## RuSi [Pm-3m, No. 221], calcium diffusion via vacancies, Ru-site substitutional–vacancy pair, vacancy also on the Ru site
PBEsol on r2SCAN geometries results
remark: the same calculation in r2SCAN missed its lab check; may not be converged with the cell's size; an upper bound
activation energy of diffusion at a fixed vacancy concentration: 3.21 eV

## Ni2Al3 [P-3m1], Ti migration by the vacancy mechanism, on Ni's site, paired with a vacancy of Ni
r2SCAN results
remark: this method missed its lab check; an upper bound
activation energy of diffusion at a fixed vacancy concentration: 1.12 eV

## Ta2C [P-3m1, No. 164], hafnium diffusion via vacancies, Ta-site substitutional–vacancy pair, vacancy also on the Ta site
optB86b-vdW on r2SCAN geometries results
remark: the same calculation in r2SCAN missed its lab check
activation energy of diffusion at a fixed vacancy concentration: 3.08 eV

## RuTi [Pm-3m, No. 221], tin diffusion via vacancies, Ru-site substitutional–vacancy pair, vacancy also on the Ru site
optB86b-vdW on r2SCAN geometries results
remark: the same calculation in r2SCAN missed its lab check; a structure wasn't relaxed in its final electronic state; an upper bound
activation energy of diffusion at a fixed vacancy concentration: 3.89 eV

## TiSi2 [Cmcm, No. 63], cadmium diffusion via vacancies, Si-site substitution plus Si vacancy, a < c < b cell convention
PBEsol on r2SCAN geometries results
remark: the same calculation in r2SCAN missed its lab check
activation energy of diffusion at a fixed vacancy concentration: 0.64 eV